Calculated properties

ZrGeSi2O8 in C2/m (under an applied pressure of 2 GPa) was studied in rigid-ion Morse (force field), where its cell volume per atom equals 9.6 Å³ per atom.

A 2D sheet of GeBiSbS4 was studied in DFT-PBEsol (remark: without LO-TO splitting), where its highest-frequency Γ mode without LO–TO splitting equals 281 cm-1.

ordered Mg0.5Cd0.5S in P3m1 (+1.5% [11-20] uniaxial strain) was studied in DFT-PBE, where its mean lateral strain ε_lat equals -0.527 %.

ordered Bi2Se0.75S0.25 in P3m1 was studied in DFT (LDA), where its DOS near EF (about ±0.4 eV) equals 0.411 states/eV per atom.

Experiment gives unstrained GaN (zincblende, F-43m) a band gap of 3.3 eV (0 K, direct). Within HSE06@PBE, cubic GaN (biaxially strained by +1.2% in the (110) plane) is found to have a calculated direct gap Eg,dir of 2.806 eV.

Experiment gives Al4SrO7 (C2/c) an optical gap of 5.11 eV (powder, doped with 15% Dy3+, combustion synthesis, UV absorption). Within rSCAN, Al4SrO7 in C2/c (-2.4% [100] uniaxial strain) is found to have a calculated band-gap energy of 4.48 eV.

Ti3WO8 in C2/m (biaxially strained by +0.75% in the (010) plane) was studied in DFT (LDA) (remark: doubtful), where its cell volume per atom equals 10.4 Å³ per atom.

Ag2BaSe2 in I4/mmm ((001) in-plane biaxial strain of +2%, no out-of-plane cell relaxation) was studied in DFT-PBE, where its average nearest-neighbor distance ⟨dNN⟩ equals 2.955 Å, its shortest center-to-vertex distance in the Se coordination polyhedron equals 2.813 Å and its maximum first-shell Se–neighbour separation r_max equals 2.813 Å.

Within EAM (force field), CoNiCu2 in Pmm2 (-1% uniaxial strain along [100]) is found to have a cell volume per atom of 11.4 Å³ per atom.

Within PBE+U, NiLiBO3 in Cc is found to have a largest local spin magnetic moment μ_spin of 1.800 μ_B.

Ti2TaCu3 in P3m1 (at 15 GPa) was studied in DFT (LDA), where its calculated band-gap energy equals 0.00 eV.

Within PBE+U, Zr2Gd2O7 pyrochlore is found to have a ΔEf of -3.90 eV atom⁻¹.

Within PET-MAD-S 1.6 (machine-learned potential), TaSiCSn in P3m1 (remark: without LO-TO splitting) is found to have a highest-frequency Γ mode without LO–TO splitting of 920 cm-1.

TaPb2ScO6 in P4/mmm (P4/mmm before relaxation) was studied in DFT-r2SCAN, where its unit-cell parameter a equals 4.056 Å, its cell parameter along the c axis equals 8.197 Å, its ρ_calc equals 9.065 g/cm^3, its average nearest-neighbor distance ⟨dNN⟩ equals 2.145 Å and its minimum nearest-neighbour distance for Pb equals 2.713 Å.

Within DFT-PBEsol, Zn2CdMgO4 in Cm (uniaxial [010] strain of +3%, laterally clamped) is found to have a strain energy per atom of 5.711 meV/atom and an axial stress under uniaxial loading (tensile positive) of 4.963 GPa.

Measurements on SiO2 (amorphous) find an electron mass of 0.5 m_e (film, tunnelling effective mass, thermally grown thin oxide, Fowler-Nordheim tunnelling). Within AM05, β-tridymite SiO2 is found to have a conduction-band effective mass of 2.83 m_0.

Within RPBE, NbAlMg4O8 in I-4 (remark: doubtful) is found to have an orientationally averaged effective hole mass (harmonic average) of 3.140 m_0.

NbTi9 in P-6m2 (under an applied pressure of 20 GPa) was studied in DFT-r2SCAN, where its DOS near EF (about ±0.2 eV) equals 0.962 states/eV per atom.

Within DFT-PBE, ReRu3 in P63/mmc (+2.25% biaxial strain in the (10-10) plane) is found to have a DOS near EF (about ±0.2 eV) of 0.736 states/eV per atom.

L10 NiPd was studied in DFT-PBE, where its DOS near EF (about ±0.4 eV) equals 1.456 states/eV per atom, its spin polarization ratio near the Fermi energy equals -62.65 % and its largest local spin magnetic moment μ_spin equals 0.801 μ_B.

Within DFT-PBE, ordered Hf0.75Zr0.25O2 in Pmm2 is found to have a conduction-band effective mass of 0.91 m_0.

Within DFT-r2SCAN, a 2D sheet of HgPbSe2 (remark: doubtful) is found to have an electron affinity χ of 5.50 eV.

SnCoNi2 in Fm-3m was studied in DFT-PBEsol, where its calculated band-gap energy equals 0.00 eV.

Within DFT-r2SCAN, CrMgO3 in Pm-3m is found to have a net magnetic moment μ of 0.40 Bohr magnetons per atom.